- a-InGaZnO4 at a low density of 5.24 g/cm³, O atom (bonded to 1 In, 1 Ga and 1 Zn; 2.74 Å from the defect) at interstitial H (charge -1; as H on metal; nearest metals Zn at 1.6 Å, In at 2.0 Å, Ga at 2.9 Å, Ga at 3.1 Å and In at 3.3 Å): r²SCAN (remark: not checked against measurements; a learned potential made the glass; usually not the lowest form at this charge; without the cell's charged background, about 0.2 eV higher per unit of positive charge; with the core hole its sign may differ) initial-state O 1s core-level shift (CLS) from the mean O binding energy in the defect-free film 0.10 eV, O 1s binding energy shift in the initial-state approximation, relative to the same atom without the defect -0.19 eV
- amorphous InGaZnO_x (In/Ga/Zn molar ratio 1/2/1), O atom (bonded to 3 Ga; 2.45 Å from the defect) at interstitial H (charge +1; as a hydroxyl; nearest metals Ga at 2.5 Å, In at 2.7 Å, Zn at 2.7 Å, In at 2.9 Å and Ga at 2.9 Å): r²SCAN (remark: not checked against measurements; a learned potential made the glass; without the cell's charged background, about 0.2 eV higher per unit of positive charge; with the core hole its sign may differ) initial-state O 1s core-level shift (CLS) from the mean O binding energy in the defect-free film 0.28 eV, O 1s binding energy shift in the initial-state approximation, relative to the same atom without the defect -0.09 eV
- amorphous InGaZnO_x (In/Ga/Zn molar ratio 3/2/1), O atom (bonded to 3 In; 2.86 Å from the defect) at an O vacancy (charge +2; the missing O was bonded to 2 In and 1 Ga; nearest metals In at 2.2 Å, Ga at 2.3 Å, In at 2.6 Å, In at 3.0 Å and Ga at 3.4 Å): r²SCAN (remark: not checked against measurements; a learned potential made the glass; without the cell's charged background, about 0.2 eV higher per unit of positive charge; with the core hole its sign may differ) initial-state O 1s core-level shift (CLS) from the mean O binding energy in the defect-free film 0.36 eV, O 1s binding energy shift in the initial-state approximation, relative to the same atom without the defect 0.39 eV
- amorphous In-Ga-Zn oxide (In:Ga:Zn = 3:1:2), O atom (bonded to 2 In and 2 Zn; to 3 In and 1 Zn without the defect; 2.55 Å from the defect) at interstitial H (charge -1; as H on metal; nearest metals In at 1.8 Å, In at 2.1 Å, Zn at 2.6 Å, Ga at 3.1 Å and In at 3.2 Å): r²SCAN (remark: not checked against measurements; a learned potential made the glass; usually not the lowest form at this charge; without the cell's charged background, about 0.2 eV higher per unit of positive charge; with the core hole its sign may differ) initial-state O 1s core-level shift (CLS) from the mean O binding energy in the defect-free film -0.07 eV, O 1s binding energy shift in the initial-state approximation, relative to the same atom without the defect 0.03 eV
- amorphous InGaZnO_x (In/Ga/Zn molar ratio 4/2/3), O atom (neighbours Ga at 1.79 Å (which has 4 O), Zn at 2.03 Å (4 O), In at 2.06 Å (5 O); 2.32 Å from the defect) at an O vacancy (charge +2; the missing O was bonded to 2 In, 1 Ga and 1 Zn; nearest metals Ga at 2.1 Å, In at 2.4 Å, In at 2.5 Å, Zn at 2.7 Å and In at 3.0 Å): r²SCAN (remark: not checked against measurements; a learned potential made the glass; without the cell's charged background, about 0.2 eV higher per unit of positive charge; with the core hole its sign may differ) initial-state O 1s core-level shift (CLS) from the mean O binding energy in the defect-free film 0.35 eV, O 1s binding energy shift in the initial-state approximation, relative to the same atom without the defect 0.84 eV
- amorphous In-Ga-Zn oxide (In:Ga:Zn = 3:1:1), O atom (bonded to 3 In and 1 Ga; 3.58 Å from the defect) at an O vacancy (charge 0; the missing O was bonded to 3 In; nearest metals In at 1.9 Å, In at 1.9 Å, In at 2.0 Å, Ga at 3.5 Å and In at 3.8 Å): r²SCAN (remark: not checked against measurements; a learned potential made the glass; with the core hole its sign may differ) initial-state O 1s core-level shift (CLS) from the mean O binding energy in the defect-free film 0.27 eV, O 1s binding energy shift in the initial-state approximation, relative to the same atom without the defect -0.04 eV
- amorphous InGaZnO_x (In/Ga/Zn molar ratio 2/1/2), O atom (bonded to 2 In and 2 Zn; 3.25 Å from the defect) at an O vacancy (charge +2; the missing O was bonded to 1 Ga and 3 Zn; nearest metals Ga at 1.8 Å, Zn at 2.0 Å, Zn at 2.2 Å, Zn at 2.7 Å and In at 3.6 Å): r²SCAN (remark: not checked against measurements; a learned potential made the glass; without the cell's charged background, about 0.2 eV higher per unit of positive charge; with the core hole its sign may differ) initial-state O 1s core-level shift (CLS) from the mean O binding energy in the defect-free film 0.47 eV, O 1s binding energy shift in the initial-state approximation, relative to the same atom without the defect -0.01 eV
- amorphous In-Ga-Zn oxide (In:Ga:Zn = 4:1:1), O atom (bonded to 4 In; 2.54 Å from the defect) (the higher in shift of 2 such) at interstitial H (charge -1; as H on metal; nearest metals In at 1.7 Å, In at 2.1 Å, In at 3.1 Å, Ga at 3.2 Å and Ga at 3.4 Å): r²SCAN (remark: not checked against measurements; a learned potential made the glass; usually not the lowest form at this charge; without the cell's charged background, about 0.2 eV higher per unit of positive charge; with the core hole its sign may differ) initial-state O 1s core-level shift (CLS) from the mean O binding energy in the defect-free film 0.29 eV, O 1s binding energy shift in the initial-state approximation, relative to the same atom without the defect -0.31 eV
- amorphous In-Zn oxide (In:Zn = 1:5), O atom (bonded to 2 In and 2 Zn; 3.89 Å from the defect) at interstitial H (charge -1; as H on metal; nearest metals Zn at 1.6 Å, Zn at 1.7 Å, Zn at 2.7 Å, Zn at 2.8 Å and In at 2.8 Å): r²SCAN (remark: not checked against measurements; a learned potential made the glass; usually not the lowest form at this charge; without the cell's charged background, about 0.2 eV higher per unit of positive charge; with the core hole its sign may differ) initial-state O 1s core-level shift (CLS) from the mean O binding energy in the defect-free film 0.24 eV, O 1s binding energy shift in the initial-state approximation, relative to the same atom without the defect -0.07 eV
- amorphous In-Ga-Zn oxide (In:Ga:Zn = 2:1:1), O atom (bonded to 3 In and 1 Zn; 3.67 Å from the defect) at interstitial H (charge +1; as a hydroxyl; nearest metals Zn at 2.4 Å, Ga at 2.5 Å, In at 2.6 Å, In at 2.7 Å and In at 2.7 Å): r²SCAN (remark: not checked against measurements; a learned potential made the glass; without the cell's charged background, about 0.2 eV higher per unit of positive charge; with the core hole its sign may differ) initial-state O 1s core-level shift (CLS) from the mean O binding energy in the defect-free film -0.02 eV, O 1s binding energy shift in the initial-state approximation, relative to the same atom without the defect 0.02 eV
- a-In-Zn-O (cation ratio In:Zn = 1:2), O atom (bonded to 1 In and 3 Zn; 2.53 Å from the defect) at interstitial H (charge -1; as H on metal; nearest metals Zn at 1.7 Å, Zn at 1.7 Å, Zn at 1.8 Å, Zn at 2.8 Å and In at 3.2 Å): r²SCAN (remark: not checked against measurements; a learned potential made the glass; it may ionize in a larger cell; usually not the lowest form at this charge; without the cell's charged background, about 0.2 eV higher per unit of positive charge; with the core hole its sign may differ) initial-state O 1s core-level shift (CLS) from the mean O binding energy in the defect-free film -0.13 eV, O 1s binding energy shift in the initial-state approximation, relative to the same atom without the defect -0.22 eV
- amorphous InGaZnO_x (In/Ga/Zn molar ratio 5/1/3), O atom (bonded to 3 In; to 4 In without the defect; 2.72 Å from the defect) at an O vacancy (charge +2; the missing O was bonded to 3 In and 1 Zn; nearest metals In at 2.3 Å, In at 2.7 Å, Zn at 2.7 Å, In at 2.8 Å and In at 3.4 Å): r²SCAN (remark: not checked against measurements; a learned potential made the glass; includes a lasting rearrangement of the glass; without the cell's charged background, about 0.2 eV higher per unit of positive charge; with the core hole its sign may differ) initial-state O 1s core-level shift (CLS) from the mean O binding energy in the defect-free film -0.18 eV, O 1s binding energy shift in the initial-state approximation, relative to the same atom without the defect 0.42 eV
- a-In-Zn-O (cation ratio In:Zn = 1:1), O atom (bonded to 3 In and 1 Zn; 3.40 Å from the defect) at an O vacancy holding two H (charge +2; as one H on metal and a hydroxyl; the missing O was bonded to 4 In; nearest metals In at 1.9 Å, In at 2.2 Å, In at 2.3 Å, In at 2.3 Å and Zn at 3.5 Å): r²SCAN (remark: not checked against measurements; a learned potential made the glass; without the cell's charged background, about 0.2 eV higher per unit of positive charge; with the core hole its sign may differ) initial-state O 1s core-level shift (CLS) from the mean O binding energy in the defect-free film -0.15 eV, O 1s binding energy shift in the initial-state approximation, relative to the same atom without the defect 0.06 eV
- amorphous InGaZnO_x (In/Ga/Zn molar ratio 1/3/2), O atom (bonded to 1 In, 1 Ga and 1 Zn; 2.50 Å from the defect) at an O vacancy holding one H (charge -1; as H on metal; the missing O was bonded to 1 In, 1 Ga and 2 Zn; nearest metals Ga at 1.5 Å, Zn at 1.9 Å, Zn at 2.6 Å, In at 2.7 Å and Ga at 3.6 Å): r²SCAN (remark: not checked against measurements; a learned potential made the glass; it may ionize in a larger cell; metals trap two of the electrons, and in HSE06 such forms are almost never as stable as charge +1; without the cell's charged background, about 0.2 eV higher per unit of positive charge; with the core hole its sign may differ) initial-state O 1s core-level shift (CLS) from the mean O binding energy in the defect-free film -0.28 eV, O 1s binding energy shift in the initial-state approximation, relative to the same atom without the defect -0.11 eV